{"compound": "MeOH adsorbed on bare α-quartz SiO2(0001), closed by siloxane bridges", "system": "molecular adsorption, coverage 0.70 nm⁻²", "method": "r2SCAN+rVV10", "surface deformation energy [eV]": 0.00, "adsorbate preparation energy [eV]": 0.00, "interaction energy (E_int) of the distorted fragments, adsorbate and surface [eV]": -0.28, "non-local van der Waals contribution to the adsorption energy [eV]": -0.13, "adsorption-induced change in zero-point energy [eV]": 0.03, "highest harmonic vibrational frequency of the adsorbate [1/cm]": 3816}